Calculated properties

Compound  Symmetry  Case  Method  Remark  Formation energy per atom [eV atom⁻¹]
Ba2CdP2  Cmc2_1, orthorhombic  -  PET-MAD-S 1.6 (machine-learned potential)  -  -1.11
Zr2Ti2C3  C2/m, monoclinic  -  hybrid DFT (HSE06)  doubtful: it includes the strain energy of another functional's geometry  -0.97
Ag3PtAu4Al8  P1  -  hybrid DFT (HSE06)  -  -0.37
Hf2Au2In  P4_2/mnm, tetragonal  -  SOGGA11  -  -0.61
Mg4RhNi  I422, tetragonal  -  DFT-PBEsol  -  -0.25
InGa4N4Sb  Cm, monoclinic  -  PET-OMat-S (machine-learned potential)  -  -0.11
Hf2TiS4Se2  C2/m  sheet, 1 layer  r2SCAN+D3(BJ)  -  -1.60
LaPt4  I4/mmm, tetragonal  -  PET-MAD-S 1.6 (machine-learned potential)  -  -0.64